Simulation summary

r2SCAN predicts that tetragonal V5MoSi2 [No. 115] (remark: doubtful) has an intrinsic resistivity at 300 K of 185.7 μΩ cm.
PBEsol predicts that tetragonal Y2Sc2Ge2N [No. 139] has an intrinsic resistivity at 300 K of 78.4 μΩ cm.
PBEsol predicts that ScCu2Ga4 [R-3m] (on the lattice of ScIr2Ga4) has an intrinsic resistivity at 300 K of 22.9 μΩ cm.
PBEsol gives trigonal ordered Ba0.5Sr0.5PdGa [No. 164] an intrinsic resistivity at 300 K of 27.6 μΩ cm.
r2SCAN gives LaAuAgGe2 [I-4m2] an intrinsic resistivity at 300 K of 21.5 μΩ cm.
r2SCAN predicts that tetragonal Zr2PdNiCu2In2 [No. 115] has an intrinsic resistivity at 300 K of 30.3 μΩ cm.
PBEsol predicts that orthorhombic Ru5Pt3 [No. 38] has an intrinsic resistivity at 300 K of 20.3 μΩ cm.
r2SCAN predicts that tetragonal Sc2PdAu [No. 123] has an intrinsic resistivity at 300 K of 23.6 μΩ cm.
PBEsol predicts that orthorhombic Sc3Ru2Au [No. 65] has an intrinsic resistivity at 300 K of 6.0 μΩ cm.
PBEsol predicts that hexagonal ZrNb2AlC2 [No. 194] has an intrinsic resistivity at 300 K of 17.8 μΩ cm.
PBEsol gives tetragonal AgZr2Sn [No. 139] an intrinsic resistivity at 300 K of 30.5 μΩ cm.
PBEsol predicts that rhombohedral Ba2CuSi [No. 160] has an intrinsic resistivity at 300 K of 74.3 μΩ cm.
PBEsol gives tetragonal Y3PdZn2 [No. 123] an intrinsic resistivity at 300 K of 42.3 μΩ cm.
r2SCAN gives tetragonal Ti4MoAl3 [No. 139] (remark: doubtful) an intrinsic resistivity at 300 K of 97.9 μΩ cm.
PBEsol predicts that tetragonal AgY4Ga3 [No. 123] has an intrinsic resistivity at 300 K of 46.0 μΩ cm.
r2SCAN predicts that hexagonal Rh [No. 194] (+2% biaxial strain parallel to (0001), zero out-of-plane strain) has an intrinsic resistivity at 300 K of 10.4 μΩ cm. In the lab, unstrained Rh (fcc, Fm-3m) shows a resistivity of 4.51 μΩ cm (293 K).